Computed values

Ba2ZnSeO6 (Fm-3m) (-1.2% uniaxial strain along [001]) was studied in BEEF-vdW, where its volume equals 13.3 Å³ per atom.
Within r2SCAN meta-GGA, Al5 Ni4 Pt1 (P4/m, tetragonal) (biaxially strained by -3% in the (001) plane, cell otherwise fixed) (remark: doubtful) is found to have an energy relative to the unstrained structure of 29.60 meV/atom.
Within DFT-LDA, fcc W (remark: doubtful: the cell is unstable against strain in DFT) is found to have a second-order elastic constant C11 of 86.75 GPa, a second-order elastic constant C12 of 427.2 GPa and a second-order elastic constant C44 of -122.9 GPa.
Within MACE-MPA-0 (machine-learned potential), Ga2 Mn1 Ni5 (I4/mmm, tetragonal) (remark: not the ground state) is found to have a lowest ω_opt(Γ) (< 0 if imaginary) of 68.49 1/cm.
Within r2SCAN meta-GGA, stannite Cu2CdGeSe4 (I-42m, tetragonal) is found to have a volume of 23.1 Å³ per atom.
Within MS-PBEl, LN-type ZnTiO3 (remark: doubtful: it includes the strain energy of another functional's geometry) is found to have a configurational energy relative to the ordered R-3 structure containing 25% unlike pairs of 27.61 meV/atom.
Au1 Hg4 (I4/mmm, tetragonal) was studied in HSE06 hybrid DFT, where its formation energy equals 0.08 eV/atom.
Within r2SCAN meta-GGA, Cu4Ni2SiGeO10 (Cm) is found to have a lattice constant a of 9.436 Å, a lattice constant b of 6.255 Å, a lattice parameter c of 7.961 Å, a density ρ of 5.091 g/cm3, an avg. NN distance rNN of 1.795 Å and a ∠(a, c) of the conventional cell of 118.6 degrees.
Within PET-OMat-S (machine-learned potential), Ni5 V1 (C2/m, monoclinic) is found to have a formation energy of -0.17 eV/atom.
Within r2SCAN meta-GGA, Al2 B2 Ba1 O7 (Cmcm, orthorhombic) is found to have a formation energy of -3.11 eV/atom.
Rh1 Si2 (Fm-3m, cubic) (lattice parameters set to RhGe2 values) was studied in rMS-RPBEl, where its N(E) within ~0.2 eV of EF equals 0.373 states/eV per atom and its average Fermi velocity equals 7.568 10⁵ m/s.
Within DFT (PBEsol), CrCuAl (I4mm) (remark: not the ground state; doubtful) is found to have a lowest ω_opt(Γ) (< 0 if imaginary) of 167.5 1/cm.
Within r2SCAN meta-GGA, Cd1 Cu2 Se1 Sn1 Te3 (Aem2, orthorhombic) is found to have a density ρ of 5.912 g/cm3, an avg. NN distance rNN of 2.562 Å, a lattice constant a of 8.705 Å, a lattice constant b of 8.719 Å and a lattice parameter c of 12.14 Å.
Co4 Fe3 Sn2 (P-3m1, trigonal) was studied in HSE06 hybrid DFT, where its N(E) within ~0.2 eV of EF equals 0.202 states/eV per atom, its spin polarisation near the Fermi level equals -12.11 % and its highest spin magnetic moment among all atomic sites equals 3.414 Bohr magnetons.
Within r2SCAN+D3(BJ), CClSb (I4mm) is found to have an electron band mass of 0.97 m0.
Ag1 Ca1 Pd1 Si2 (I-4m2, tetragonal) was studied in PBEsol+DMFT, where its largest long-lived d-shell local moment in the paramagnetic state equals 0.000 Bohr magnetons, its largest instantaneous d-electron local moment equals 0.683 Bohr magnetons and its quasiparticle mass enhancement equals 1.005.
Within DFT (PBEsol), LaAlSe2 (Cm) is found to have a strong-absorption onset (α = 10 μm⁻¹) of 1.154 eV, a spectral reflectance at 589 nm of 45.69 %, an optical constant n at 589 nm of 3.249, a 589 nm extinction coefficient of 2.424, an optical constant n at 193 nm of 1.611 and a 193 nm extinction coefficient of 2.342.
C3 Si1 Ti1 W1 (P3m1, trigonal) was studied in r2SCAN meta-GGA, where its volume equals 12.1 Å³ per atom.
Within EAM (force field), Co8 Pt3 (C2/m, monoclinic) is found to have a K0 of 199 GPa.
Within SOGGA, O (P4_2/mnm, tetragonal) (at p = 4 GPa) is found to have a highest spin magnetic moment among all atomic sites of 0.806 Bohr magnetons and a median optical transition energy of 14.17 eV.
Within r2SCAN meta-GGA, TiMo3Si2C6 (P3m1) (remark: doubtful: the average over energy may be far from the value at the Fermi level itself, and can even change the other way) is found to have a N(E) within ~0.4 eV of EF of 0.418 states/eV per atom.
Within DFT (PBEsol), Be1 Li2 Mg1 N2 (R3m, rhombohedral) is found to have a volume of 8.6 Å³ per atom.
Bi2 Eu1 Mg1 (I4/mmm, tetragonal) was studied in DFT (PBEsol), where its net magnetization equals 1.71 μB per atom.
Cr4AuGeC2 (P-6m2) was studied in r2SCAN meta-GGA, where its N(E) within ~0.2 eV of EF equals 0.872 states/eV per atom, its G_VRH equals 86.19 GPa, its VRH-averaged elastic modulus E equals 228.3 GPa, its second-order elastic constant C11 equals 348.0 GPa, its second-order elastic constant C12 equals 144.3 GPa and its second-order elastic constant C13 equals 154.9 GPa.